DFT results

## Pnma Fe3C(110) on R-3m RbLaS2(10-14)
r2SCAN+rVV10 with HSE06 band edges results
remark: this method failed a lab check: a barrier's change between two metals on one substrate
Ec − EF at the interface: 0.901 eV
EF − Ev at the interface: 2.53 eV

## Im-3m Ta(110) on I-42d AgAlSe2(101), fit 2
r2SCAN+rVV10 with HSE06 band edges results
remark: this method failed a lab check: a barrier's change between two metals on one substrate
Ec − EF at the interface: 0.364 eV
EF − Ev at the interface: 1.95 eV

## RhGe contact on InAlAs2(110)
r2SCAN with HSE06 band edges results
remark: this method failed a lab check: a barrier's change between two contacts on one III–V crystal; this method failed a lab check: a barrier's change between two nitrides or other such compounds on Si or Ge
Ec − EF at the interface: 0.570 eV
EF − Ev at the interface: 0.790 eV

## monolayer InSe on Pb(100)
r2SCAN+rVV10 with HSE06 band edges results
remark: this method failed a lab check: a barrier's change between two contacts, against spectra
Ec − EF at the interface: 0.153 eV
EF − Ev at the interface: 2.26 eV

## Pd(001) on YOF(0001) (rhombohedral oxyfluoride structure)
r2SCAN+rVV10 with HSE06 band edges results
Ec − EF at the interface: 3.59 eV

## BaWO4(001)–Cu(111) interface
r2SCAN+rVV10 with HSE06 band edges results
Ec − EF at the interface: 2.09 eV

## Fm-3m NbN(100) on P212121 KAs(001)
r2SCAN+rVV10 with HSE06 band edges results
remark: this method failed a lab check: a barrier's change between two metals on one substrate
Ec − EF at the interface: 0.575 eV
EF − Ev at the interface: 0.771 eV

## MgSe2(100) contacted by AuZn(110)
r2SCAN+rVV10 with HSE06 band edges results
remark: this method failed a lab check: a barrier's change between two metals on one substrate
Ec − EF at the interface: 1.43 eV
EF − Ev at the interface: 1.23 eV